Calculated properties

In3Ga2Al2P7 in I-4m2, on the lattice of In3Ga2Al2As7 by DFT (r2SCAN) -> mean distance to the nearest neighbour 2.515 Å, mean distance from the P site to its 4 nearest neighbours 2.538 Å
Zr₂GaN in P6₃/mmc, no. 194, cell parameters taken from Ti₂GaN by DFT (r2SCAN) -> mean distance to the nearest neighbour 2.277 Å, mean distance from the Zr site to its 3 nearest neighbours 2.141 Å
Mo4AlC2As in P-6m2, on the lattice of Nb4AlC2As by DFT (r2SCAN) -> mean distance to the nearest neighbour 2.323 Å, mean distance from the Mo site to its 3 nearest neighbours 2.162 Å
Ir₃Pb₂Al in P4/mmm, no. 123, cell parameters taken from Ir₃Ga₂Al by DFT (r2SCAN) -> mean distance to the nearest neighbour 2.581 Å, mean distance from the Pb site to its 8 nearest neighbours 2.672 Å
Au2AgZn4 in R-3m, on the lattice of Au2CuZn4 by DFT (r2SCAN) -> mean distance to the nearest neighbour 2.553 Å, mean distance from the Ag site to its 14 nearest neighbours 2.834 Å
ceria (CeO₂) in Fm3̄m, no. 225, +2.4% strain along the [110] axis, no transverse cell relaxation by DFT (r2SCAN) -> mean distance to the nearest neighbour 2.354 Å, shortest distance from Ce to its first shell of neighbours 2.354 Å, longest distance from Ce to its first shell of neighbours 2.390 Å
LiCdTeI in R3m, no. 160, cell parameters taken from LiMgTeI by DFT (r2SCAN) -> mean distance to the nearest neighbour 2.751 Å, mean distance from the Cd site to its 4 nearest neighbours 2.819 Å
MgInZr₈Ag₂ in I4/mmm, no. 139, cell parameters taken from MgInZr₈Cu₂ by DFT (r2SCAN) -> mean distance to the nearest neighbour 3.038 Å, mean distance from the Ag site to its 12 nearest neighbours 3.039 Å